Calculated properties

crystal & space group & system & functional & remark & result \\
\hline
hydroxylated monoclinic HfO2(-111), with 2.3 terminal OH and 2.3 bridging OH per nm² & - & surface O atom (bonded to 3 Hf, and to Zr of the adsorbate; 1.1 Å below the adsorbate-free surface's top heavy atom) beside the adsorbed product of the step O-H* + ZrCp(NMe2)3 → O-Zr(C5H5)(NMe2)2* + HNMe2, coverage 0.76 per nm² & r2SCAN on r2SCAN+rVV10 geometries & the product may have lower forms & Bader charge of O (ground state) -1.36 e; Bader charge of O (with the core hole, counting its charge) -0.84 e \\
hydroxylated wurtzite ZnO(0001) (5.6 bridging OH/nm²) & - & surface O atom (bonded to Zn, and to Cl of the adsorbate; accepting an H bond from O; 0.7 Å above the adsorbate-free surface's top heavy atom) beside reacted Cl2 (split into Cl (on Zn) and Cl (on O and Zn)), at a coverage of 0.92/nm² & r2SCAN on r2SCAN+rVV10 geometries & the slab has an unscreened polarization field; other products may be lower & Bader charge of O (ground state) -0.83 e \\
additional O atom in a-Cu$_{50}$Ta$_{50}$ & - & one simulation box, in the deepest energy well, surrounded by Ta at 2.02, 2.05, 2.09 and 2.11 Å & r2SCAN & a learned potential made the glass & Bader charge of O -1.30 e; rough partial volume of O 7.4 Å³; largest displacement of a host atom (one of Ta) 0.33 Å \\
MgO & - & sodium on the magnesium site neighboring aluminum on the magnesium site, charge 0, atom: O with 1 Al at 1.94 Å, 4 Mg at 2.02 to 2.27 Å and 1 Na at 2.22 Å, 1.9 Å from the defect & r2SCAN & - & Bader charge of O (ground state) -1.67 e; change in the Bader charge of O (from the perfect crystal) 0.00 e \\
ordered Hf$_{0.5}$Zr$_{0.5}$O$_2$ & Pc & tantalum on the hafnium site neighboring aluminum on the zirconium site, polar orthorhombic phase, Hf and Zr in alternate (001) planes, charge -2, atom: O with 1 Al at 1.92 Å, 1 Ta at 1.98 Å and 1 Zr at 2.21 Å, 1.9 Å from the defect & r2SCAN & - & Bader charge of O (ground state) -1.36 e; change in the Bader charge of O (from the perfect crystal) -0.04 e \\
adsorbate-free In$_2$O$_3$(111) in the bixbyite structure & - & surface O atom (bonded to In, and to W of the adsorbate; 1.0 Å above the adsorbate-free surface's top heavy atom) beside reacted WF6 (split into F5W (on In and O) and F (on In)), at a coverage of 0.56/nm² & r2SCAN on r2SCAN+rVV10 geometries & other products may be lower & Bader charge of O (ground state) -0.95 e \\
(3OH + H$_2$O)/AlN(0001) with one adsorbate on each top-layer Al & - & surface O atom (bonded to H and Al, and to Mo of the adsorbate; donating an H bond to O; 0.1 Å above the adsorbate-free surface's top heavy atom) beside intact adsorbed MoO2Cl2, at a coverage of 1.00/nm² & r2SCAN on r2SCAN+rVV10 geometries & the slab has an unscreened polarization field; the surface is metastable, as it has a lower form & Bader charge of O (ground state) -1.45 e; Bader charge of O (with the core hole, counting its charge) -0.89 e \\
hydroxylated α-Al2O3(0001), with 15.3 bridging OH per nm² & - & surface O atom (bonded to 2 Al, and to B of the adsorbate; 0.1 Å below the adsorbate-free surface's top heavy atom; one of 2 alike) beside the adsorbed product of the step O-H* + O-BCl2* → (O)2BCl* + HCl (earlier: BCl3 binds at O-H and loses Cl as HCl), coverage 0.73 per nm² & r2SCAN on r2SCAN+rVV10 geometries & the product may have lower forms & Bader charge of O (ground state) -1.65 e; Bader charge of O (with the core hole, counting its charge) -0.94 e \\
adsorbate-free Mo(110) & - & O atom (bonded to C; one of 2 alike) of intact adsorbed dicobalt hexacarbonyl tert-butylacetylene, at a coverage of 0.65/nm² & r2SCAN on r2SCAN+rVV10 geometries & partly dissociated, with a bond stretched by over 18%; a charge-transfer final state, so the main line may lie higher & Bader charge of O (with the core hole, counting its charge) -0.71 e; adsorbate's gain of Bader electrons with the core hole (which overstates the charge transfer) 0.90 \\
α-cristobalite SiO2(101) with 4.9 single silanols per nm² & - & O atom (in C4H10BO2; bonded to B and C; one of 2 alike) of the adsorbed product of the step O-H* + B(OEt)3 → O-B(OEt)2* + EtOH, coverage 0.61 per nm² & r2SCAN on r2SCAN+rVV10 geometries & the product may have lower forms & Bader charge of O (ground state) -1.37 e; Bader charge of O (with the core hole, counting its charge) -0.77 e; adsorbate's gain of Bader electrons with the core hole (which overstates the charge transfer) 0.11; range of the initial-state O 1s shifts over the like atoms (highest less lowest) 0.29 eV \\
hexagonal La$_2$O$_3$ & P-3m1 & yttrium on the lanthanum site neighboring nitrogen on the oxygen site, charge -1, on the O site with 6 La at 2.73 Å, atom: O with 1 Y at 2.35 Å and 3 La at 2.35 Å, 2.3 Å from the defect & r2SCAN & - & Bader charge of O (ground state) -1.38 e; change in the Bader charge of O (from the perfect crystal) -0.02 e \\
hydroxyl-covered monoclinic ZrO$_2$(-111) with a bridging OH density of 4.5 × 10¹⁴ cm⁻² & - & surface O atom (bonded to H and Zr; accepting an H bond from O; 0.4 Å above the adsorbate-free surface's top heavy atom) beside reacted dicobalt hexacarbonyl tert-butylacetylene (rearranged), at a coverage of 0.75/nm² & r2SCAN on r2SCAN+rVV10 geometries & other products may be lower & Bader charge of O (ground state) -1.27 e; Bader charge of O (with the core hole, counting its charge) -0.78 e \\
Br-terminated Si(100)-(2×1) (one Br per dimer atom) & - & O atom (in Cl2MoO2; bonded to Mo, and to Si of the surface) of reacted MoO2Cl2 (turned into BrCl2MoO2 (with Br from the slab, on Si)), at a coverage of 0.85/nm² & r2SCAN on r2SCAN+rVV10 geometries & other products may be lower; less sure, as electrons probably drifted into a level that the hole pulls down & Bader charge of O (with the core hole, counting its charge) -0.84 e; adsorbate's gain of Bader electrons with the core hole (which overstates the charge transfer) 0.48 \\
zircon-type HfSiO$_4$ & - & vacancy on the oxygen sublattice neighboring yttrium on the hafnium site, defect charge of -1 & r2SCAN & - & Bader charge of O (one atom 2.2 Å from the defect's centre) -1.51 e; Bader charge of Si (one atom 2.3 Å from the defect's centre) 1.84 e; Bader charge of O (mean over 2 atoms 2.4 Å from the defect's centre) -1.51 e; Bader charge of O (mean over 2 atoms 2.5 Å from the defect's centre) -1.51 e; Bader charge of Hf (one atom 2.9 Å from the defect's centre) 2.64 e; Bader charge of Si (one atom 3.0 Å from the defect's centre) 3.19 e \\
adsorbate-free Ag(111) & - & O atom (in OH; bonded to H, and to 3 Ag of the surface) of the adsorbed product of the step H2O → OH* + H* (H2O dissociates at a bond to H), at a coverage of 0.87/nm² & r2SCAN on r2SCAN+rVV10 geometries & the product may have lower forms & Bader charge of O (ground state) -1.23 e; Bader charge of O (with the core hole, counting its charge) -0.84 e; adsorbate's gain of Bader electrons with the core hole (which overstates the charge transfer) 0.44 \\
bare θ-TaN(0001), ending in Ta & - & O atom (bonded to 3 Ta of the surface; one of 4 alike) of reacted RuO4 (split into Ru (on Ta) and 4 × O (on Ta)), at a coverage of 1.12/nm² & r2SCAN on r2SCAN+rVV10 geometries & the surface is metastable, as it has a lower form; other products may be lower & Bader charge of O (ground state) -1.18 e; Bader charge of O (with the core hole, counting its charge) -0.77 e; adsorbate's gain of Bader electrons with the core hole (which overstates the charge transfer) 0.61; range of the initial-state O 1s shifts over the like atoms (highest less lowest) 0.05 eV \\
hydroxylated (001) surface of anatase TiO$_2$ with 4.7 terminal OH groups per nm² & - & surface O atom (bonded to Ti, and to Ti of the adsorbate; accepting an H bond from O; level with the adsorbate-free surface's top heavy atom) beside the adsorbed product of the step O-Ti(NMe2)3* + OH → O-Ti(NMe2)2(OH)* + NMe2 (earlier: Ti(NMe2)4 binds at O-H and loses NMe2 as HNMe2), at a coverage of 0.78/nm² & r2SCAN on r2SCAN+rVV10 geometries & the real surface's full reconstruction is left out; the product may have lower forms & Bader charge of O (ground state) -1.15 e; Bader charge of O (with the core hole, counting its charge) -0.73 e \\
o-phase Hf$_{0.5}$Zr$_{0.5}$O$_2$ with W(001) top and bottom electrodes & - & O atom (bonded to 2 Hf at 2.11 to 2.26 Å and 2 Zr at 2.20 to 2.32 Å; 2.7 Å from the defect's centre; 3.8 Å into the orthorhombic Hf0.5Zr0.5O2 from the electrode's outer plane that the polarization points towards) at an O vacancy (4.1 Å into the orthorhombic Hf0.5Zr0.5O2 from the electrode's outer plane that the polarization points towards) in a stack & r2SCAN & one small model of the interface & Bader charge of O (ground state) -1.43 e; gain of electrons on the atom with a core hole (in the bands within about 1 eV of the Fermi level) 0.00 \\
rhombohedral LaAlO3 & R-3c & Sr on La's site next to a vacancy of O, charge +1 & r2SCAN & - & Bader charge of O (mean over 2 atoms 2.3 Å from the defect's centre) -1.58 e; Bader charge of O (mean over 2 atoms 2.4 Å from the defect's centre) -1.58 e; Bader charge of Al (mean over 2 atoms 2.6 Å from the defect's centre) 2.48 e; Bader charge of O (one atom 2.9 Å from the defect's centre) -1.56 e; Bader charge of O (mean over 4 atoms 3.4 Å from the defect's centre) -1.56 e; Bader charge of O (mean over 4 atoms 3.5 Å from the defect's centre) -1.56 e \\
hydroxylated rutile SnO2(110), with 4.7 terminal OH and 4.7 bridging OH per nm² & - & O atom (in C2H5O; bonded to C, and to Sn of the surface; accepting 2 H bonds from O) of the adsorbed product of the step OH* + EtOH → OEt* + H2O, coverage 0.78 per nm² & r2SCAN on r2SCAN+rVV10 geometries & the product may have lower forms & Bader charge of O (ground state) -1.21 e; Bader charge of O (with the core hole, counting its charge) -0.73 e; adsorbate's gain of Bader electrons with the core hole (which overstates the charge transfer) 0.30 \\
β-Ga$_2$O$_3$ & C2/m & tin on the gallium site neighboring magnesium on the gallium site, 0 charge state, on the gallium site with 6 oxygen neighbors between 1.94 and 2.07 Å & r2SCAN & - & Bader charge of O (one atom 1.3 Å from the defect's centre) -1.33 e; Bader charge of O (one atom 1.5 Å from the defect's centre) -1.34 e; Bader charge of O (mean over 2 atoms 2.5 Å from the defect's centre) -1.35 e; Bader charge of O (mean over 2 atoms 2.6 Å from the defect's centre) -1.31 e; Bader charge of Ga (one atom 2.8 Å from the defect's centre) 2.00 e; Bader charge of O (one atom 3.3 Å from the defect's centre) -1.35 e \\
bare bixbyite Y2O3(111) & - & O atom (bonded to C, and to Y of the surface) of intact adsorbed HCOOH, coverage 0.52 per nm² & r2SCAN on r2SCAN+rVV10 geometries & at best metastable, as a reacted form is lower & Bader charge of O (ground state) -1.32 e; Bader charge of O (with the core hole, counting its charge) -0.73 e; adsorbate's gain of Bader electrons with the core hole (which overstates the charge transfer) 0.27 \\
a-Ta$_2$O$_5$ with OH coverage of 4.7 nm⁻² & - & O atom (in C7H12NOZr; bonded to H and Zr; accepting an H bond from O) of the adsorbed product of the step O-Zr(C5H5)(NMe2)2* + H2O → O-Zr(C5H5)(NMe2)(OH)* + HNMe2 (earlier: ZrCp(NMe2)3 binds at O-H and loses NMe2 as HNMe2), at a coverage of 0.79/nm² & r2SCAN on r2SCAN+rVV10 geometries & one small patch, and a learned potential made the glass; the surface is metastable, as it has a lower form; the product may have lower forms & Bader charge of O (ground state) -1.29 e; Bader charge of O (with the core hole, counting its charge) -0.78 e; adsorbate's gain of Bader electrons with the core hole (which overstates the charge transfer) 0.14 \\